First-principles data

Calculations on RbAuS [Cmcm] with PBEsol yield a Debye temperature derived from elastic moduli of 119.2 K.

With HSE06, we obtain for tetragonal BeHgGeTe₄ [I4̄, No. 82] an a-axis lattice constant of 6.092 angstrom, a cell length c of 11.46 angstrom, a ρ of 6.186 g/cc and an avg. NN distance r_NN of 2.534 angstrom.

Calculations on tetragonal V₃Ni₂ [I4/mmm, No. 139] with MEAM (force field) yield a minimum optical phonon frequency ω_min at the Γ point (imaginary modes negative) of 88.02 cm-1.

Calculations on triclinic ordered CsSbS₀.₅TeSe₀.₅ [P1, No. 1] with PBEsol yield a formation enthalpy of -0.58 eV atom⁻¹.

Calculations on rhombohedral ordered IrAsTe₀.₂₅Se₀.₇₅ [R3, No. 146] with r²SCAN yield a mean atomic volume of 18.3 Å^3/atom.

With r2SCAN+D3(BJ), we obtain for orthorhombic ordered Rb₀.₅K₀.₅Sr₀.₇₅Ca₀.₂₅P [Fmm2, No. 42] a calculated VBM–CBM gap of 1.61 eV.

With HLE16, we obtain for tetragonal ordered Hg₀.₅Zn₀.₅SiP₂ [I4̄, No. 82] an effective mass of electrons of 0.32 m_e.

With r²SCAN, we obtain for MnAu4 [C2/m] (remark: not the ground state) a mean atomic volume of 17.1 Å^3/atom.